Calculated properties

At the PBE0-D3(BJ) level, the gas-phase reaction Mg(thd)2 → Mg(thd) + thd (thd: 2,2,6,6-tetramethyl-3,5-heptanedionato) (remark: not checked against measurements) shows a bond dissociation enthalpy at 298 K of 519.1 kJ/mol and a reaction entropy at 298 K and 1 bar of 236 J/(mol K).

According to transition-state theory on ωB97M-V//r2SCAN+rVV10, HfCl4 adsorbed on a full inhibitor layer of (dimethylamino)trimethylsilane (bound by SiMe3(NMe2) + H* → SiC3H9* + C2H7N; 3.4 per nm²) on amorphous TiO2 with 4.1 OH/nm² (1.46 nm² cell) (remark: not checked against measurements; it binds more strongly between the inhibitors; one patch of a glass that a learned potential made; rates may be too high at low temperature; with estimated vibrations) has a log10 of the rate constant of molecular desorption in s⁻¹ (150 °C) of 11.9 and a log10 of the rate constant of molecular desorption in s⁻¹ (250 °C) of 12.8.

At the HSE06 ΔSCF on r2SCAN+rVV10 geometries level, a Cl atom (bonded to Si, and to Hf of the surface; Cl-Si 2.26 Å, Cl-surface Hf 2.70 Å) of intact adsorbed SiCl4 on hydroxylated (-111) surface of monoclinic HfO2 with 2.3 terminal and 2.3 bridging OH groups per nm² (coverage 0.76 per nm²) (remark: not checked against measurements; at best metastable, as a reacted form is lower) shows a core-level Cl 2p3/2 binding-energy shift (relative to Cl bonded to Si in gaseous SiCl4) of -2.56 eV.

At the HSE06 on r2SCAN geometries level, an extra Cu atom in amorphous Ga2O3 (Fermi level at mid-gap) (remark: not checked against measurements; a learned potential made the glass) shows a most stable charge state of 2 e.

At the PBEsol level, Hf0.5Zr0.5O2 with the monoclinic P21/c structure, Cr acceptors on 18.8% of the cation sublattice, O-site vacancies (4.69%) providing charge compensation (stress-free, one quasi-random Hf13Zr13Cr6O61 cell) (remark: not checked against measurements; the gap is narrow, which makes responses unsure) shows a mean optical permittivity of 5.78.

At the a collision-limit estimate on PBE0-D3(BJ) level, the gas-phase reaction SbHMe2 → SbMe2 + H (remark: not checked against measurements) shows a log10 of an upper bound on the high-pressure rate constant in s⁻¹ (200 °C) of -13.2, a log10 of an upper bound on the high-pressure rate constant in s⁻¹ (300 °C) of -8.1 and a log10 of an upper bound on the high-pressure rate constant in s⁻¹ (400 °C) of -4.4.

At the rev-vdW-DF2 level, H2 adsorbed on Ru(0001) precovered with 2.5 chd per nm² (1.59 nm² cell, chd: 1,3-cyclohexadiene) (remark: this method missed its lab check on clean surfaces; an adsorbed state may be short-lived; it may split as it lands; the clean surface's cell may differ in width) shows a change in adsorption energy from the clean surface (positive if weaker) of 0.25 eV.

At the r2SCAN level, a Zn atom (bonded to 5 O; to 4 O without the defect; 3.75 Å from the defect) at an O vacancy holding one H (charge +1; as H on metal; the missing O was bonded to 2 In and 2 Zn; nearest metals In at 2.0 Å, Zn at 2.2 Å, Zn at 2.2 Å, In at 2.6 Å and Zn at 3.2 Å) in amorphous InGaZnO4 (remark: not checked against measurements; a learned potential made the glass; without the cell's charged background, about 0.2 eV higher per unit of positive charge; with the core hole its sign may differ) shows an initial-state Zn 1s binding-energy shift (relative to its element's mean in the defect-free film) of 0.19 eV and an initial-state Zn 1s binding-energy shift (relative to the same atom without the defect) of 0.09 eV.

According to PBEsol on r2SCAN+rVV10 geometries, a freestanding Hf0.5Zr0.5O2 membrane with (112) faces and 10 cation layers, derived from the tetragonal P42/nmc polymorph (indexed on a 3.6 × 3.6 × 5.2 Å cell, Hf and Zr in alternate planes, bare) (remark: not checked against measurements; it may have no barrier to the lower form; only metastable) has a surface energy (mean of both faces) of 1.58 J/m2, an energy relative to the bulk monoclinic (P21/c) phase of 467.2 meV per cation and a magnitude of the difference between its faces' vacuum levels of 0.00 eV.

According to scalar-relativistic r2SCAN, a two-atom system of uncharged P and Nb in free space (lowest electronic state found, head-on collision, by centre-of-mass energy) (remark: not checked against measurements) has a distance of closest approach (at 1000 eV) of 0.527 Å and a distance of closest approach (at 3000 eV) of 0.3549 Å.

According to r2SCAN+rVV10, a single Si adatom on W(110) (remark: not checked against measurements) has an adsorption energy from the free atom (negative if bound) of -6.042 eV.

At the r2SCAN+rVV10//rev-vdW-DF2 level, the reaction cyclo[CCHCH2CHCHCHCHCH]* → cyclo[CCCH2CHCHCHCHCH]* + H* on Si-terminated IrSi(011) (axes b < a < c) (remark: not checked against measurements) shows a reaction energy (each species adsorbed separately) of 0.13 eV.

At the r2SCAN+rVV10 level, Pb substituting for S in free-standing monolayer 2H-MoS2 shows a most stable charge with Fermi level in mid gap of 0.00 e.

According to ωB97X-D3(BJ), gaseous Ru(PhEt)(chd)⁻ (doublet, anion of: (1,3-cyclohexadiene)(ethylbenzene)ruthenium) (remark: the ion is at best metastable) has a Hirshfeld charge on the Ru atom of 0.35 e, a Hirshfeld charge on the ethylbenzene ligand of -0.69 e, a Hirshfeld charge on the 1,3-cyclohexadiene ligand of -0.67 e, a Hirshfeld spin population on the Ru atom of 0.14, a Hirshfeld spin population on the ethylbenzene ligand of 0.80 and a Hirshfeld spin population on the 1,3-cyclohexadiene ligand of 0.06.

At the r2SCAN level, the 16 Ga atoms in amorphous oxide with a metal composition of In:Ga:Zn = 4:2:3 (defect-free, quenched sample 5) (remark: such values missed their lab check; a learned potential made the glass) shows a mean size of the quadrupole coupling C_Q of ⁷¹Ga (over all) of 14.5 MHz, a mean size of the quadrupole coupling C_Q of ⁷¹Ga (over the 13 bonded to 4 O) of 15.7 MHz and a mean size of the quadrupole coupling C_Q of ⁷¹Ga (over the 3 bonded to 5 O) of 9.10 MHz.

At the rev-vdW-DF2 level, a 4-layer stack of BN in Ab Bc Ca Ab stacking (sites lettered from the bottom, anions in capitals) (remark: not checked against measurements) shows a valence band maximum relative to the vacuum above of -5.622 eV and a conduction band minimum relative to the vacuum above of -1.593 eV.